DFT results

According to G0W0 with spin-orbit coupling, CsGeI3 (R3m) has a calculated band-gap energy of 1.32 eV. When it is measured, the band gap is 1.63 eV. At the DFT-r2SCAN level, Bi<sub>7</sub>CrRu<sub>16</sub>O<sub>48</sub> (P-31m) shows a calculated band-gap energy of 0.00 eV. According to DFT-HSE06, ScSbO4 (P2/c) has a calculated band-gap energy of 4.76 eV. At the DFT-HSE06 level, Sr<sub>2</sub>BeP<sub>2</sub> (Cmc2<sub>1</sub>) shows a calculated band-gap energy of 0.28 eV.